| Formula | Space group | Case | Theory | Remark | Density of states within about 0.2 eV of the Fermi energy [states/eV per atom] |
|---|---|---|---|---|---|
| BaSrBiF2 (100) surface | #107 | t_film = 4.1 Å | DFT (PBEsol) | doubtful | 0.467 |